DFT results

We ran r2SCAN meta-GGA on AgAsO3 in R-3 and found that its theoretical band gap is 1.0 eV.
When ScRuZn in Cmcm is calculated with r2SCAN meta-GGA, the largest atomic moment is 0.29 μB, the magnetisation is 0.06 T, the size of the spin polarisation at Fermi level is 12 % and the lead of parallel spins over the best other order is 1 meV per magnetic atom.
When Mn5Si3-type Zr5Si3 in P63/mcm is calculated with r2SCAN meta-GGA, the resistivity times mean free path is 26.4 10⁻¹⁶ Ω m², the resistivity times mean free path, along the best axis is 19.2 10⁻¹⁶ Ω m², the resistivity times mean free path, along the worst axis is 32.5 10⁻¹⁶ Ω m² and the spin polarisation of the current, negative for the minority spin is 0.0 %.
When Au3BO3 in R-3c is calculated with r2SCAN meta-GGA, the shear modulus is 24 GPa and the Young's modulus is 65 GPa.